Computed values

crystal; system; functional; remark; result
adsorbed SiOC(CH3)(CHC(CH3)(O)) on NiSi2(111) with Si termination; -; rev-vdW-DF2; this method missed its lab check; formation energy (gas-phase reference states: CH4, H2O, SiH4, H2) 3.65 eV
reaction of the OH⁻ ion with Si(GeH3)(SiH3)2-H (a cluster model of SiGe) in water that breaks the Si-H bond; 3 extra explicit H2O, [etchant] = 1 M, associative pathway; r2SCAN-D4/SMD//B3LYP-D4; this method missed its lab check; "Δ‡G at 25 °C (greatest increase from the reactants or any preceding local minimum) 77.2 kJ mol⁻¹; log10 of the Eyring rate constant per bond (s⁻¹) at 25 °C and 1 M etchant -0.7"